Calculated properties

Mg₃Zn₂Se₅ (I4̄m2), ε_[110] = +2%, uniaxial by r²SCAN -> average transverse strain -0.768 %